formula & symmetry & case & method & remark & transition level above valence band (0/-1) [eV] & pressure coefficient of the transition level's height above the valence band (0/-1) [meV/GPa] & pressure coefficient of the transition level's depth below the conduction band (0/-1) [meV/GPa] \\
\hline
α-Al$_2$O$_3$ & R$\bar{3}$c & Hf–La complex (Hf$_{\mathrm{Al}}$–La$_{\mathrm{Al}}$), in its lowest form at each charge & r²SCAN & its two charges lie on unlike sites or axes; not checked against measurements & 6.54 & 20 & 30 \\
AlN & - & Ti–Y complex (Ti$_{\mathrm{Al}}$–Y$_{\mathrm{Al}}$), in its lowest form at each charge & r²SCAN & not checked against measurements & 4.30 & 11 & 31 \\